Q: What does r²SCAN+rVV10 with spin–orbit coupling give for substrate-free 1L 2H-MoSe₂ with one Ge adatom (remark: such values missed their lab check)?
A: The transition level above valence band (0/-1) is 1.91 eV, the transition level below conduction band (0/-1) is -0.45 eV and the transition level relative to the vacuum level (0/-1) is -3.57 eV.

Task: estimate the binary-encounter-Bethe (BEB) theory on G0W0 levels//ωB97X-D3(BJ) result for gaseous HfCl4(NCMe) (name: (acetonitrile)tetrachlorohafnium) (remark: not checked against measurements).
Answer: total electron-impact ionization cross section at 100 eV 23.6 Å², total electron-impact ionization cross section at 200 eV 18.3 Å², total electron-impact ionization cross section at 500 eV 10.6 Å² and total electron-impact ionization cross section at 1000 eV 6.36 Å²